Compound	Symmetry	System	Method	Calculated E_g [eV]
tetragonal Mo4VRu	No. 123	-	HSE12s	0.00
cubic Rb2SiH6	No. 225	-	B3LYP	3.80
tetragonal MnFe2Ru	No. 139	-	r2SCAN	0.00
La2PdIrIn4	Amm2	-	HSE06	0.00
rhombohedral BaMg2As2O8	No. 148	under 6 GPa	HSE06	5.77
CsRb3Br8	Cm	-	HSE06	3.06
tetragonal InGaAlBAs4	No. 82	lattice parameters set to InGaAlBP4 values	SCAN	1.08
cubic CsKTe	No. 216	-	DD-RSH-CAM	3.56